Task: estimate the DFT-r2SCAN result for RuSbO4 (P2/c).
Answer: electron band mass 4.10 m0

Task: estimate the r2SCAN+U+rVV10 result for NH4Ti(C2O4)2·2H2O (P6_422).
Answer: electron band mass 8.70 m0

Q: What does r2SCAN+rVV10 give for C11H8Br2 (P2_1)?
A: The electron band mass is 3.50 m0.

Task: estimate the r2SCAN+rVV10 result for C12H14Cu3N16O6 (P-1).
Answer: electron band mass 7.60 m0

Q: What does r2SCAN+rVV10 give for NbOICl2 (C2)?
A: The electron band mass is 6.90 m0.

Q: What does DFT-r2SCAN give for Ba2Zr3O8 (C2/m)?
A: The electron band mass is 1.60 m0.

Q: What does r2SCAN+rVV10 give for Cs6HCl3F2 (C2/m)?
A: The electron band mass is 0.70 m0.

Q: What does r2SCAN+rVV10 give for In2Ag2Se3S (C2)?
A: The electron band mass is 0.11 m0.

Q: What does DFT-r2SCAN give for ZnCa2Ge2O7 (P-42_1m)?
A: The electron band mass is 0.43 m0.

Q: What does r2SCAN+rVV10 give for C16H12Cl4N2O2 (C2/c)?
A: The electron band mass is 2.00 m0.

Q: What does r2SCAN+rVV10 give for C9H14ClN3O3 (P2_1)?
A: The electron band mass is 7.90 m0.

Q: What does DFT-r2SCAN give for CaGa2Se4 (Fddd)?
A: The electron band mass is 0.61 m0.

Q: What does r2SCAN+U give for RbCaTiF6 (Imma)?
A: The electron band mass is 12.00 m0.

Q: What does r2SCAN+rVV10 give for Bi2O2IBr (P4mm)?
A: The electron band mass is 0.36 m0.

Task: estimate the DFT-r2SCAN result for K4ZnF6 (R-3c).
Answer: electron band mass 0.56 m0

Task: estimate the DFT-r2SCAN result for Y3LiSi2O8F2 (C2/c).
Answer: electron band mass 1.10 m0